{"compound": "RbSrNbO4", "space_group": "P212121", "method": "DFT (r2SCAN)", "formation energy [eV per atom]": -2.88}
{"compound": "SrMgZr2N4", "space_group": "R-3m", "method": "DFT (r2SCAN)", "formation energy [eV per atom]": -1.56}